First-principles data

ruthenium (0001) with 100% of its fcc hollows filled by adsorbed H, reaction Hf(NEtMe)4 → Hf(NEtMe)3* + NEtMe* (Hf(NEtMe)4 = tetrakis(ethylmethylamido)hafnium), in-plane cell area 1.01 nm², pressure of the gas 10 Pa / transition-state theory on r2SCAN+rVV10 (remark: this method missed its lab check on sticking probabilities; a lower path may exist; another reaction may be faster; crowded by its periodic images; with estimated vibrations) / log10 of the prefactor of the reaction from the adsorbed state in s⁻¹ at 250 °C: 9.2 / log10 of the forward rate constant from the adsorbed state (s⁻¹) at 250 °C: -2.7
amorphous SiO2 with 4.1 OH per nm², tricarbonyl(trimethylenemethane)ruthenium adsorbed on a full inhibitor layer of phenylphosphonic acid (bound by PhPO3H2 + OH* → PC6H6O3* + H2O; 3.4 per nm²), 1.45 nm² cell, gas at 10 Pa / transition-state theory on ωB97M-V//r2SCAN+rVV10 (remark: not checked against measurements; one patch of a glass that a learned potential made; the slab has a lower form; with estimated vibrations) / log10(equilibrium coverage) of the molecularly adsorbed species at 250 °C, as a fraction of sites and with reactions neglected: -8.1
amorphous HfO$_2$ surface with an OH density of 6.7 nm⁻², GaCl3 adsorbed on a full inhibitor layer of aniline (bound by aniline + OH* → C6H6N* + H2O; 4.2 per nm²), less one molecule per cell,, lateral cell area: 1.19 nm² / transition-state theory on r2SCAN+rVV10 (remark: not checked against measurements; one patch of a glass that a learned potential made; with estimated vibrations) / Arrhenius activation energy of molecular desorption at 250 °C: 1.19 eV / log10(ν$_{des}$ / s⁻¹) for desorption of the intact molecule at 250 °C: 17.9 / log10[k$_{des}$,mol (s⁻¹)] at 150 °C: 3.7 / log10[k$_{des}$,mol (s⁻¹)] at 250 °C: 6.4 / log10[k$_{des}$,mol (s⁻¹)] at 350 °C: 8.2
clean Cu(111), reaction [C6H6N]* + Cu(hfac)2 → hfac* + [C6H6N]Cu(hfac) (Cu(hfac)2 = bis(hexafluoroacetylacetonato)copper) at a full inhibitor layer of aniline (bound by aniline → C6H6N* + ½ H2; 5.4 per nm²), less one molecule per cell,, in-plane cell area 1.48 nm², pressure of the gas 10 Pa / transition-state theory on r2SCAN+rVV10 (remark: not checked against measurements; a surface atom is drawn up, over an unknown barrier; no saddle was found; the products lie above the transition state; with estimated vibrations) / log10 γ (γ = reaction probability per collision) at 250 °C: -26.4
TiN(100) (clean surface), reaction InMe3 → C3H8In* + H* (by C-H scission, on the surface's metal atoms; InMe3 = trimethylindium) at a full inhibitor layer of butanethiol (bound by BuSH → C4H9S* + ½ H2; 5.6 per nm²), less one molecule per cell,, in-plane cell area 1.78 nm², pressure of the gas 10 Pa / transition-state theory on r2SCAN+rVV10 (remark: not checked against measurements; from a constrained structure, not a true saddle; its electronic state is in doubt; the reference layer relaxed to a lower form; with estimated vibrations) / log10 of the prefactor of the reaction from the adsorbed state in s⁻¹ at 250 °C: 10.6 / log10 of the forward rate constant from the adsorbed state (s⁻¹) at 250 °C: -12.0
clean W(110), reaction Hf(NMe2)4 → C8H23HfN4* + H* (by C-H scission; Hf(NMe2)4 = tetrakis(dimethylamido)hafnium) at a full inhibitor layer of phenylphosphonic acid (bound by PhPO3H2 → PC6H6O3* + ½ H2; 2.0 per nm²), in-plane cell area 1.48 nm², pressure of the gas 10 Pa / transition-state theory on optB88-vdW//r2SCAN+rVV10 (remark: not checked against measurements; an unconfirmed saddle; other bonds change too; the true top may be higher; with estimated vibrations) / log10 of the forward rate constant from the adsorbed state (s⁻¹) at 250 °C: 9.2
clean Mo(110), reaction InCp → C5H4In* + H* (by C-H scission; InCp = (cyclopentadienyl)indium) at a full inhibitor layer of (dimethylamino)trimethylsilane (bound by SiMe3(NMe2) → SiC5H14N* + ½ H2; 2.0 per nm²), lateral cell area: 1.54 nm² / r2SCAN+rVV10 (remark: the inhibitors move aside, over an unknown barrier) / length of the reacting C–H bond in the transition-state structure: 1.45 Å / length of the reacting H–Mo bond in the transition-state structure: 1.82 Å / length of the reacting C–Mo bond in the transition-state structure: 2.19 Å